crystal & symmetry & method & mean interband ε2 from 800 to 2500 nm \\
\hline
Hf2Pd4Au3 & C2/m & DFT (r2SCAN) & 23 \\
Sc4TaRu5 & P4/mmm & DFT (r2SCAN) & 15 \\
ordered CaCu₂As₁.₅P₀.₅ & #115 & DFT (r2SCAN) & 17 \\
La₄CSeS₂ & #10 & r²SCAN+rVV10 & 9.0 \\
Y₃RuIn₃Sn₂ & #189 & DFT (r2SCAN) & 20 \\
Sc5CP2 & Pbam & DFT (r2SCAN) & 25 \\
Ca₂Zn₄AlSi₃ & #115 & DFT (r2SCAN) & 14 \\
Ti4CuC2 & Cmcm & DFT (r2SCAN) & 33 \\
AgTeSe₃ & #12 & r²SCAN+rVV10 & 3.8 \\
TaWIr₂ & #123 & DFT (r2SCAN) & 14 \\
Ni₄AuN & #15 & DFT (r2SCAN) & 47 \\
WPt₂Au & #123 & DFT (r2SCAN) & 46 \\
Pd₃CuAg₂ & #65 & DFT (r2SCAN) & 17 \\
Fe₂NbIn & #123 & DFT (r2SCAN) & 38 \\
YHfSi & P4/nmm & DFT (r2SCAN) & 25 \\
Y₅Rh₂Sn & #140 & DFT (r2SCAN) & 33 \\
Sc₄BiP₂ & #63 & DFT (r2SCAN) & 14 \\
Sn6SbSe3S2 & C2/m & r²SCAN+rVV10 & 23 \\
BaSrPtZn & #160 & r²SCAN+rVV10 & 34 \\
VW₅Mo₂ & #139 & DFT (r2SCAN) & 30 \\
LaYNi₂ & #38 & DFT (r2SCAN) & 32 \\
WNi6Ir & Fmmm & DFT (r2SCAN) & 83 \\
Sr₂CuAu₆Sn & #12 & DFT (r2SCAN) & 38 \\
Ti₂CrSi₆ & #21 & DFT (r2SCAN) & 26 \\